Calculated properties

- α-quartz SiO2(0001) surface with 9.7 geminal OH groups per nm², etch step (*O)SiF3 + CH2F2(g) → *OCH2F + SiF4(g) (CH2F2 breaking the last Si-O back bond; once the site has reacted with 1 HF), 1.44 nm² cell: r2SCAN+rVV10 (remark: not checked against measurements) overall reaction energy (isolated reactants to isolated products) 0.13 eV